Simulation summary

[mBEEF] CaRuB (space group P4/nmm, no. 129), (101) facet, film 10.6 angstroms in thickness (remark: doubtful: it includes the strain energy of another functional's geometry): specific surface energy = 1.19 J m⁻²